Calculated properties

* a-InGaZnO$_{4}$, In atom (bonded to 5 O; to 6 O without the defect; 2.45 Å from the defect) at an O vacancy (charge +2; the missing O was bonded to 2 In, 1 Ga and 1 Zn; nearest metals In at 2.3 Å, Zn at 2.4 Å, In at 2.5 Å, Ga at 2.8 Å and Zn at 3.3 Å): r2SCAN (remark: not checked against measurements; a learned potential made the glass; without the cell's charged background, about 0.2 eV higher per unit of positive charge; with the core hole its sign may differ) initial-state indium 1s core-electron binding energy minus its mean value in the film without defects 0.45 eV, initial-state In 1s core-level shift (CLS) from the same atom's binding energy in the pristine structure 0.08 eV